Within r2SCAN, Co_Ni (13-fold site) in Ni8N in No. 225 (1 of 32 replaced) is found to have a lattice constant a of 7.150 Å, a mean distance from the doped site to its nearest neighbour of 1.880 Å and a change in volume per atom of 0.112 %. Within r2SCAN, Bi substituting for Sb (next to 3 Hf and 2 Mo) in HfMoSb4 in Cm (1 in 32) is found to have a lattice constant a of 10.32 Å, a lattice constant b of 3.674 Å, a lattice constant c of 8.442 Å, a mean distance from the doped site to its 5 nearest neighbours of 2.992 Å and a change in volume per atom of 0.237 %.